First-principles data

[r2SCAN+rVV10] zinc-blende AlSb, erbium-on-aluminum substitution (ErAl): closest erbium–antimony distance, charge state 0 = 2.87 Å, Δr(Er) from the lattice site, q = 0 = 0.26 Å